Computed values

C diffusion along the Σ9 (221)[1-10] symmetric tilt grain boundary in fcc Rh; RPBE (remark: the same calculation in r2SCAN missed its lab check); segregation energy from its most stable site in bulk Rh (negative if bound) -0.49 eV